Compound	Space group	Case	Method	Remark	Result
Fe3Co4Ni5	P2/m	Pt substituting for Ni (site 1 of 3), 1 in 10	DFT-PBEsol	-	substitution energy -0.1 eV
Sc3Sb2Te	P63/mmc	neutral Te vacancy, 48-atom cell, from the pure elements	DFT (LDA)	doubtful: it includes the strain energy of another functional's geometry	formation energy 4.4 eV
MgLaSi2	I41/amd	(110) surface, 6.0 Å film	DFT-HSE06	-	WF 3.5 eV
Y₃GeTe₂	C2/m	Y-site Sc (site 2 of 2), 1 in 18	DFT-PBEsol	-	average DOS within approximately ±0.4 eV of the Fermi level 0.326 states/eV per atom